Calculated properties

α-cristobalite SiO2(101) surface with 4.9 single silanol groups per nm², Sb atom (in Br2Sb; bonded to 2 Br, and to O of the surface) of the adsorbed product of the step O-H* + SbBr3 → O-SbBr2* + HBr, 0.61 nm⁻² coverage / HSE06 ΔSCF on r2SCAN+rVV10 geometries (remark: not checked against measurements; the product may have lower forms; less sure, as electrons probably drifted into a level that the hole pulls down) / Sb 3d5/2 BE shift from Sb with 3 bonded Br neighbors in SbBr3 vapor: -0.70 eV